Simulation summary

Formula & Case & Functional & Remark & Bond distance R(I–Hf) [angstrom] & Height above the topmost non-hydrogen atom of the adsorbate-free surface [angstrom] \\
\hline
fluorinated monoclinic HfO$_{2}$(-111) with a surface F density of 18.3 × 10¹⁴ cm⁻² & I atom (bonded to Hf; one of 3 alike) of intact adsorbed HfI4, surface coverage 0.76 nm⁻² & r²SCAN+rVV10 & the surface is metastable, as it has a lower form; at best metastable, as a reacted form is lower; a bond of the surface opens & 2.68 & 3.5 \\